DFT results

With r2SCAN+rVV10, we obtain for Sn_2 cluster on β-Si3N4(10-10) with 4.5 NH2 and 4.5 NH groups per nm² (unreacted with the surface) (remark: this method missed its lab check; may include a change of the surface itself) an energy of the non-flat (heaped or upright) geometry referenced to the flat-lying geometry of 0.58 eV.
Calculations on SiO2(101)-supported W_2 (α-cristobalite phase, 2.4 –OSiMe3 and 2.4 –OH per nm² of surface) (unreacted with the surface) with r2SCAN+rVV10 (remark: this method missed its lab check; may include a change of the surface itself; an atom lies within the surface; rests on an intact structure that is metastable against reacting with the surface) yield an energy of the non-flat (heaped or upright) geometry referenced to the flat-lying geometry of 0.03 eV.
Calculations on Mn_4 cluster on 1L-MoTe2 (unreacted with the surface) with r2SCAN+rVV10 (remark: this method missed its lab check; rests on an intact structure that is metastable against reacting with the surface) yield an energy of the non-flat (heaped or upright) geometry referenced to the flat-lying geometry of -0.05 eV.
Calculations on a 6-atom Zn cluster on bare Si(100), with buckled dimers (p(2×2)) (unreacted with the surface) with rev-vdW-DF2 (remark: the same calculation in r2SCAN+rVV10 missed its lab check) yield an energy of the non-flat (heaped or upright) geometry referenced to the flat-lying geometry of 1.15 eV.
Calculations on Sb_2 on a bare (110)-oriented rutile TiO2 substrate (unreacted with the surface) with HSE06+D3(BJ)//r2SCAN+rVV10 (remark: the same calculation in r2SCAN+rVV10 missed its lab check; depends on the slab's thickness) yield an energy of the non-flat (heaped or upright) geometry referenced to the flat-lying geometry of 0.78 eV.